First-principles data

crystal; case; method; remark; effective coordination number of Sn; largest displacement of Sn from its ideal site [Å]; largest displacement of O from its ideal site [Å]
tin-alloyed rutile TiO2 containing 1 Sn in place of Ti per 8 formula units; (110) film, 0% epitaxial strain, C2/m structure; r²SCAN+rVV10; not checked against measurements; 6; 0.00; 0.09